Task: estimate the RPBE on r2SCAN geometries result for vacancy-assisted tin migration in NbB<sub>2</sub> (P6/mmm) (on the Nb sublattice, in a pair with one Nb vacancy) (remark: not checked against measurements).
Answer: vacancy–solute binding energy, positive for attraction 0.39 eV